DFT results

At the r2SCAN+U+rVV10 level, Be1 F6 In1 V1 in P1 shows a Be–F nearest-neighbor distance of 1.53 Å, a V–F nearest-neighbor distance of 1.85 Å and an In–F nearest-neighbor distance of 2.40 Å.

At the r2SCAN+U level, Ce2 Cl2 F1 N1 in Ibam shows a Ce–N nearest-neighbor distance of 2.30 Å, a Ce–F nearest-neighbor distance of 2.55 Å and a Ce–Cl nearest-neighbor distance of 3.12 Å.

According to r2SCAN meta-GGA, Ag1 Cu1 Sn2 Sr1 in I-4m2 has an Ag–Sn nearest-neighbor distance of 2.70 Å, a Cu–Sn nearest-neighbor distance of 2.70 Å and a Sr–Sn nearest-neighbor distance of 3.57 Å.

At the r2SCAN meta-GGA level, Rb2GaB5O10·4H2O in C2221 shows a H–O nearest-neighbor distance of 0.97 Å, a B–O nearest-neighbor distance of 1.35 Å, a Ga–O nearest-neighbor distance of 1.83 Å and a Rb–O nearest-neighbor distance of 2.91 Å.

According to r2SCAN+rVV10, Cl8 Pb1 Tc1 Tl2 in P-1 has a Tc–Cl nearest-neighbor distance of 2.33 Å, a Pb–Cl nearest-neighbor distance of 2.79 Å and a Tl–Cl nearest-neighbor distance of 2.91 Å.

At the r2SCAN meta-GGA level, K1 S1 Sc1 Se1 in R3m shows a Sc–S nearest-neighbor distance of 2.63 Å, a Sc–Se nearest-neighbor distance of 2.72 Å and a K–S nearest-neighbor distance of 3.16 Å.

According to r2SCAN meta-GGA, Ca1 Mg3 Zn8 in P3m1 has a closest Zn–Zn contact distance of 2.57 Å, a Mg–Zn nearest-neighbor distance of 3.00 Å and a Ca–Zn nearest-neighbor distance of 3.06 Å.

At the r2SCAN+rVV10 level, K3 Np1 S8 Sc3 in R-3m shows a Sc–S nearest-neighbor distance of 2.61 Å, a Np–S nearest-neighbor distance of 2.69 Å and a K–S nearest-neighbor distance of 3.16 Å.

At the r2SCAN meta-GGA level, Mg1 Nb1 O6 Pt1 in P4_2nm shows a Nb–O nearest-neighbor distance of 1.96 Å, a Pt–O nearest-neighbor distance of 1.96 Å and a Mg–O nearest-neighbor distance of 2.05 Å.

At the r2SCAN+rVV10 level, Cl6 Na1 Re1 in C2/m shows a Re–Cl nearest-neighbor distance of 2.29 Å and a Na–Cl nearest-neighbor distance of 2.73 Å.

According to r2SCAN meta-GGA, Al3 Ga2 Sn1 Sr5 in P-6m2 has a Ga–Al nearest-neighbor distance of 2.68 Å, a Sr–Ga nearest-neighbor distance of 3.30 Å and a Sr–Sn nearest-neighbor distance of 3.33 Å.

According to r2SCAN meta-GGA, K1 Lu1 Mo2 O8 in P-3m1 has a Mo–O nearest-neighbor distance of 1.72 Å, a Lu–O nearest-neighbor distance of 2.19 Å and a K–O nearest-neighbor distance of 2.86 Å.

At the r2SCAN+rVV10 level, Ba1 Ca1 Mg1 Te3 in Cmcm shows a Mg–Te nearest-neighbor distance of 2.75 Å, a Ca–Te nearest-neighbor distance of 3.16 Å and a Ba–Te nearest-neighbor distance of 3.52 Å.

At the r2SCAN+rVV10 level, NaCa2ScBr8 in P2/m shows a Sc–Br nearest-neighbor distance of 2.63 Å, a Ca–Br nearest-neighbor distance of 2.81 Å and a Na–Br nearest-neighbor distance of 2.83 Å.

According to r2SCAN meta-GGA, BaScB12 in Fm-3m has a closest B–B contact distance of 1.68 Å, a Ba–B nearest-neighbor distance of 3.06 Å and a Sc–B nearest-neighbor distance of 3.06 Å.

At the r2SCAN meta-GGA level, Ag1 S2 Sc1 in R3m shows an Ag–S nearest-neighbor distance of 2.42 Å and a Sc–S nearest-neighbor distance of 2.55 Å.

According to r2SCAN meta-GGA, Ni1 Y2 Zn2 in C2/m has a Ni–Zn nearest-neighbor distance of 2.43 Å and an Y–Ni nearest-neighbor distance of 2.83 Å.

According to r2SCAN meta-GGA, Nb2 O9 Sr4 in P1 has a Nb–O nearest-neighbor distance of 1.81 Å and a Sr–O nearest-neighbor distance of 2.38 Å.

At the r2SCAN meta-GGA level, NbNi2Ir in Pmmn shows a Ni–Ir nearest-neighbor distance of 2.55 Å and a Nb–Ni nearest-neighbor distance of 2.65 Å.

At the r2SCAN meta-GGA level, Pt1 Ti1 in P2_1/m shows a Ti–Pt nearest-neighbor distance of 2.67 Å.

According to r2SCAN+rVV10, S1 Sn1 in P-1 has a Sn–S nearest-neighbor distance of 2.58 Å.

At the r2SCAN meta-GGA level, LiInAs2O7 in C2 shows an As–O nearest-neighbor distance of 1.66 Å, an In–O nearest-neighbor distance of 2.10 Å and a Li–O nearest-neighbor distance of 2.13 Å.

According to r2SCAN meta-GGA, Ru2 Ta1 in Cmmm has a Ta–Ru nearest-neighbor distance of 2.66 Å.

At the r2SCAN meta-GGA level, Ag1 Ca2 Pd3 in R-3m shows a Pd–Ag nearest-neighbor distance of 2.72 Å and a Ca–Pd nearest-neighbor distance of 3.20 Å.

At the r2SCAN meta-GGA level, Ag1 Au3 Ba2 Ga4 in P-4m2 shows an Ag–Ga nearest-neighbor distance of 2.66 Å, an Au–Ga nearest-neighbor distance of 2.66 Å and a Ba–Ga nearest-neighbor distance of 3.49 Å.

At the r2SCAN+rVV10 level, Ag1 Rb1 S4 in P2_12_12_1 shows a closest S–S contact distance of 2.05 Å, an Ag–S nearest-neighbor distance of 2.51 Å and a Rb–S nearest-neighbor distance of 3.33 Å.

According to r2SCAN+rVV10, Cs1 Ga1 Se3 in P2_1/c has a Ga–Se nearest-neighbor distance of 2.38 Å, a closest Se–Se contact distance of 2.38 Å and a Cs–Se nearest-neighbor distance of 3.65 Å.

According to r2SCAN meta-GGA, F1 Rh1 S1 in P2_1/c has a Rh–F nearest-neighbor distance of 2.18 Å and a Rh–S nearest-neighbor distance of 2.22 Å.

According to r2SCAN meta-GGA, Ba1 Mo1 O4 in P2_1/m has a Mo–O nearest-neighbor distance of 1.76 Å and a Ba–O nearest-neighbor distance of 2.60 Å.

According to r2SCAN+rVV10, K1 P1 Zn1 in P-6m2 has a Zn–P nearest-neighbor distance of 2.33 Å and a K–Zn nearest-neighbor distance of 3.44 Å.

At the r2SCAN meta-GGA level, Hf6RuTe2 in P-62m shows a Hf–Ru nearest-neighbor distance of 2.63 Å and a Hf–Te nearest-neighbor distance of 2.97 Å.

At the r2SCAN+U level, SrCrAmNbO6 in F-43m shows a Cr–O nearest-neighbor distance of 1.97 Å, a Nb–O nearest-neighbor distance of 1.98 Å, an Am–O nearest-neighbor distance of 2.79 Å and a Sr–O nearest-neighbor distance of 2.79 Å.